Compound & Theory & Remark & Standard deviation over sites of the lowest single-hop barrier (charge -2, the spare oxide ion moves on) [eV] \\
\hline
O_i in amorphous InGaZnO$_{4}$ with a low mass density of 5.53 g/cm³ & HSE06 hybrid DFT & a learned potential made the glass; not checked against measurements; it may sooner change its charge at some sites; a lower hop is often missed & 0.35 \\